Computed values

P in place of Ir at the IrAl(110) / TaN(0001) (WC-type, Ta-terminated) coincidence interface, one solute atom per 1.14 nm², with TaN strained -0.4% and -4.2% to fit a 9:16 surface-cell match at 5.9° rotation by DFT (r2SCAN) (remark: this method missed its lab check; an idealized interface, with no sites tried inside the TaN; the host has moments that may be an artifact; the conductor would break within itself first) => effect of solute on work of separation, per solute atom, Rice-Wang (positive = cohesion-enhancing, negative = embrittling), TaN-side fracture surface carrying the solute -2.28 eV, solute effect on work of separation, ΔW_sep per unit area, solute on the TaN cleavage surface -0.32 J/m²
NiSi2(111)/TiN(111) coincidence interface with Si and Ti terminations respectively, Sb on a Si site, one solute atom per 0.88 nm², with TiN strained -2.8% and -2.8% to fit a 7:12 surface-cell match at 10.9° rotation by DFT-PBEsol (remark: the same calculation in r2SCAN missed its lab check; an idealized interface, with no sites tried inside the TiN; the conductor would break within itself first) => effect of solute on work of separation, per solute atom, Rice-Wang (positive = cohesion-enhancing, negative = embrittling), NiSi2-side fracture surface carrying the solute -1.28 eV
Ta at the Mo(110)/Si-terminated 3C-SiC(111) coincidence interface, one solute atom per 0.84 nm², with SiC strained 2.3% and 0.2% to fit a 6:5 surface-cell match at 19.5° rotation by DFT-PBEsol (remark: the same calculation in r2SCAN missed its lab check; an idealized interface, with no sites tried inside the SiC; includes a transfer of charge that parted faces wouldn't have) => effect of solute on work of separation, per solute atom, Rice-Wang (positive = cohesion-enhancing, negative = embrittling), SiC-side fracture surface carrying the solute 1.94 eV
Mn at the Rh/TaN coincidence phase boundary, (111) plane of Rh against the N-terminated (0001) plane of WC-type TaN, one solute atom per 1.00 nm², with TaN strained 1.5% and 1.5% to fit a 16:13 surface-cell match at 13.9° rotation by DFT (r2SCAN) (remark: this method missed its lab check; an idealized interface, with no sites tried inside the TaN; the host has moments that may be an artifact; the fracture surfaces are metastable) => effect of solute on work of separation, per solute atom, Rice-Wang (positive = cohesion-enhancing, negative = embrittling), TaN-side fracture surface carrying the solute 0.04 eV, solute effect on work of separation, ΔW_sep per unit area, solute on the TaN cleavage surface 0.01 J/m²
Ca solute at the CSL-matched Cu(111)‖Ru(0001) interface, one impurity atom per 0.72 nm², near-coincidence match of 13:12 surface cells, in-plane rotation 16.1°, misfit accommodated by straining the ruthenium -2.7% and -2.7% by DFT-PBEsol (remark: the same calculation in r2SCAN missed its lab check; an idealized interface, with no sites tried inside the Ru; the conductor would break within itself first) => Rice-Wang strengthening energy per solute atom (positive = strengthening, negative = embrittling), solute remaining on the Cu surface -1.88 eV
Sb substituting for Si at the coincidence interface of tetragonal MoSi2(110) with TiN(001), one solute atom per 1.06 nm², matched at 6:12 surface cells, rotated by 1.7°, TiN strained by 2.7% and -3.8% by RPBE (remark: the same calculation in r2SCAN missed its lab check; an idealized interface, with no sites tried inside the TiN) => effect of solute on work of separation, per solute atom, Rice-Wang (positive = cohesion-enhancing, negative = embrittling), TiN-side fracture surface carrying the solute 0.26 eV
Y at the coincidence interface between Cu(111) and bcc Ta(110), one impurity atom per 0.78 nm², near-coincidence match of 14:10 surface cells, in-plane rotation 10.2°, misfit accommodated by straining the tantalum 3.1% and -2.7% by DFT-PBEsol (remark: the same calculation in r2SCAN missed its lab check; an idealized interface, with no sites tried inside the Ta; the conductor would break within itself first) => Rice-Wang strengthening energy per solute atom (positive = strengthening, negative = embrittling), solute remaining on the Cu surface -1.11 eV
Ir at the Σ3 (112)[1-10] symmetric tilt grain boundary in bcc Mo, one solute atom per 0.73 nm² by RPBE (remark: only its sign in r2SCAN was checked against measurements) => change in ideal work of separation per segregant atom, Rice-Wang thermodynamic model, segregant at its most favourable site on either fracture surface (negative if embrittling) -0.36 eV
Na at the Σ3 (111)[1-10] symmetric tilt grain boundary in fcc Cu, one solute atom per 0.66 nm² by RPBE (remark: only its sign in r2SCAN was checked against measurements) => change in ideal work of separation per segregant atom, Rice-Wang thermodynamic model, segregant at its most favourable site on either fracture surface (negative if embrittling) -2.14 eV
Mn at the coincidence interface of Rh(111) with O-terminated α-quartz SiO2(0001), one solute atom per 0.81 nm², matched at 13:4 surface cells, rotated by 13.9°, SiO2 strained by -1.5% and -1.5% by DFT (r2SCAN) (remark: this method missed its lab check; an idealized interface, with no sites tried inside the SiO2; the host has moments that may be an artifact; the fracture surfaces are metastable; the bare oxygen-rich face may have a lower form) => Rice-Wang strengthening energy per solute atom (positive = strengthening, negative = embrittling), solute remaining on the Rh surface 0.81 eV, ΔW_sep per unit area, solute staying with the Rh slab on separation 0.16 J/m²
N at the coincidence interface between Rh(111) and bcc Ta(110), one impurity atom per 0.75 nm², near-coincidence match of 6:5 surface cells, in-plane rotation 19.5°, misfit accommodated by straining the tantalum -0.4% and -2.4% by RPBE (remark: the same calculation in r2SCAN missed its lab check; an idealized interface, with no sites tried inside the Ta; the conductor would break within itself first) => Rice-Wang strengthening energy per solute atom (positive = strengthening, negative = embrittling), solute remaining on the Ta surface -1.04 eV
substitutional Co on Si sites at the (011) twin boundary of MnP-type NiSi, solute coverage of one atom per 0.66 nm² by RPBE (remark: not checked against measurements) => change in ideal work of separation per segregant atom, Rice-Wang thermodynamic model, segregant at its most favourable site on either fracture surface (negative if embrittling) -0.14 eV